DFT results

Crystal	Space group	Method	Remark	E_f [eV atom⁻¹]
tetragonal MgZn2Se3	I-4m2	PBEsol	-	-0.84
orthorhombic MgZr3Pt2PdAl2	Amm2	TM	doubtful: it includes the strain energy of another functional's geometry	-0.81